Q: What does HISS give for BaTi$_{2}$AlO$_{6}$ (space group #8)?
A: The calculated energy of the lowest unoccupied state relative to the highest occupied state is 2.944 eV and the maximum local spin moment is 0.777 μB.

Q: What does SCAN0 give for a neutral O vacancy (2-fold site) in Ba3MnGe2O8 (space group P-3m1) (28-atom cell)?
A: The calculated widest band gap in the vicinity of the Fermi level is 4.471 eV, the calculated energy of the lowest unoccupied state relative to the highest occupied state is 4.471 eV, the total spin magnetic moment of the cell is 10 μB and the maximum local spin moment is 4.606 μB.

Task: estimate the LDA result for the point defect P$_\text{Ge}$ (site 4 of 5) in SnGe$_{5}$ (space group #186) (1 of 40 replaced) (remark: doubtful: it includes the strain energy of another functional's geometry).
Answer: substitutional energy 0.41 eV

Q: What does PET-MAD-S 1.6+D3(BJ) (machine-learned potential) give for In2Al2SSe3 (space group Pm)?
A: The VRH shear modulus G is 17.66 GPa, the polycrystalline Young's modulus (Hill) is 44.22 GPa, the ω$_{max}$(Γ) of the simulation cell is 386.4 cm-1 and the ν (Hill average) is 0.252.

Q: What does SevenNet-l3i5 (machine-learned potential) give for a (110)-oriented Mn$_{2}$CoSn surface (space group #216) (4.2 Å thin film)?
A: The surface energy γ is 0.97 J m-2.

Q: What does r2SCAN give for the point defect O$_\text{F}$ (site 2 of 6) in Ag$_{3}$SbF$_{12}$ (space group #2) (1 of 24 replaced)?
A: The total spin magnetic moment of the cell is 1 μB and the maximum local spin moment is 1.010 μB.

Task: estimate the PBEsol result for a neutral C interstitial in Sr2CuNi3Sb4 (space group P-4m2) (30-atom cell).
Answer: electronic DOS in a window of about ±0.4 eV centered on the Fermi energy 0.440 states/eV per atom

Task: estimate the r2SCAN result for the point defect Al$_\text{Zn}$ in Sr$_{3}$ZnN (space group #166) (1 of 7 replaced).
Answer: substitutional energy -0.16 eV

Task: estimate the r²SCAN+rVV10 result for the point defect Re$_\text{Mg}$ in antifluorite Mg$_{2}$Ge (1 of 16 replaced) (remark: doubtful: the moment doesn't fit the electron count, so bands are partly filled on this k-mesh).
Answer: total spin magnetic moment of the cell 2.007 μB and maximum local spin moment 1.328 μB

Q: What does r²SCAN+rVV10 give for Ag$_{2}$CdSnS$_{3}$Se (space group #8)?
A: The enthalpy of formation is -0.46 eV per atom.

Task: estimate the r2SCAN result for a (100)-oriented K$_{2}$CaSn$_{2}$S$_{4}$ surface (space group #12) (13.0 Å thin film).
Answer: surface energy γ 0.29 J m-2

Q: What does r2SCAN give for CoNi$_{3}$Al$_{3}$ (space group #44)?
A: The electronic DOS in a window of about ±0.2 eV centered on the Fermi energy is 0.604 states/eV per atom, the electron spin polarization in an energy window around E$_{F}$ is -24.65 % and the maximum local spin moment is 1.626 μB.

Task: estimate the r2SCAN result for LaBiO3 (space group P21/c).
Answer: VRH shear modulus G 17.32 GPa, polycrystalline Young's modulus (Hill) 46.92 GPa, ν (Hill average) 0.354, isotropic aggregate V$_{P}$ 3.161 km/s and shear sound speed (polycrystalline) 1.501 km/s

Task: estimate the r2SCAN result for the neutral point defect V$_\text{Pt}$ in Sr$_{3}$Pt$_{4}$Zn$_{4}$ (space group #121) (33 atoms/cell).
Answer: average outward displacement of the defect's nearest neighbors 0.033 angstrom and max. displacement of host atoms 0.485 angstrom

Task: estimate the r²SCAN+D4 result for a (11-20)-oriented ordered BaS$_{0.25}$Se$_{0.75}$ surface (space group #166) (6.9 Å thin film).
Answer: surface energy γ 0.79 J m-2

Q: What does r2SCAN give for the point defect In$_\text{Si}$ (site 12 of 14) in ordered Ge$_{0.125}$Si$_{0.875}$ (space group #160) (1 of 42 replaced) (remark: doubtful)?
A: The substitutional energy is 1.18 eV.